First-principles data

At the GFN1-xTB (tight binding) level, MoW3S7Te (P3m1) (remark: doubtful: it relaxed to a cell whose proportions differ from the given one's by over 8%) shows a lowest zone-center optical phonon frequency (negative if imaginary) of 15.16 1/cm.

According to MACE-MPA-0 (machine-learned potential), ordered Hf0.5Zr0.5IrCoTl (No. 115) has a lowest zone-center optical phonon frequency (negative if imaginary) of 64.56 1/cm.